Calculated properties

TPSS predicts that Mn₂Pt₁₀AsP (space group I4/mmm) (alternating spin-up and spin-down (101) planes) (remark: doubtful: it includes the strain energy of another functional's geometry) has an energy relative to the ferromagnetic start of 78.54 meV per Mn atom.

r²SCAN predicts that MnAg3Se4 (space group I-42m) (spins alternating (001) planes) (remark: doubtful: it includes the strain energy of another functional's geometry) has an energy relative to the ferromagnetic start of 39.46 meV per Mn atom.